| Formula | Case | Theory | Remark | Site-averaged absolute value of C_Q for ⁷¹Ga (all Ga sites) [MHz] | Average magnitude of C_Q(⁷¹Ga) for the 11 Ga atoms bonded to 4 O [MHz] |
|---|---|---|---|---|---|
| Ga-Zn-O in the amorphous phase (Ga:Zn at. ratio 1:5) | 12 Ga atoms, quenched sample no. 3, free of defects | r2SCAN | such values missed their lab check; a learned potential made the glass | 14.3 | 14.8 |